First-principles data

transition-state theory on r2SCAN+rVV10 run on amorphous HfO2 with 6.7×10¹⁴ OH/cm², bis(cyclopentadienyl)dimethylhafnium adsorbed on a full inhibitor layer of bis(dimethylamino)dimethylsilane (bound by SiMe2(NMe2)2 + H* → SiC4H12N* + C2H7N; 1.7 per nm²), 1.19 nm² periodic slab, gas held at 10 Pa (remark: not checked against measurements; one patch of a glass that a learned potential made; with estimated vibrations) finished: lg θ_eq for molecular adsorption at 250 °C, with no reactions considered = -8.8
detailed balance with unit sticking on r2SCAN+rVV10//rev-vdW-DF2 run on MoO2(acac)2 adsorbed on Mo(321), acac: acetylacetonate (remark: the same calculation in rev-vdW-DF2 missed its lab check on binding energies; some starts fell apart, so it may be short-lived) finished: log10(k_des/s⁻¹) at 200 °C = -60.6, log10(k_des/s⁻¹) at 300 °C = -46.3, log10(k_des/s⁻¹) at 400 °C = -36.2